| Compound | Space group | System | Theory | Lattice constant a [Å] | Lattice constant c [Å] | Mean distance from the doped site to its 8 nearest neighbours [Å] | Change in volume per atom [%] |
|---|---|---|---|---|---|---|---|
| tetragonal FeCo3Ga2 | P4/mmm | point defect Cu_{Fe}, 1 in 4 | PBEsol | 2.847 | 8.350 | 2.449 | -0.518 |